Within GW (G0W0@HSE06), tetragonal PbTiO3 (+2% biaxial (110) strain at constant perpendicular cell length) is found to have a calculated VBM–CBM gap of 3.91 eV.
Within WC, CaVB4 [P6/mmm] is found to have a volume of 9.5 Å^3/atom.
ordered RhZn2Ge0.5Si0.5 [P-6m2] was studied in DFT (LDA) (remark: doubtful: it includes the strain energy of another functional's geometry), where its E_f equals -0.39 eV per atom.
Within PET-OMat-S (machine-learned potential), ordered GdNiGe0.5Si0.5 [P-6m2] (remark: without LO-TO splitting) is found to have a highest optical phonon frequency at Γ of 312 cm⁻¹.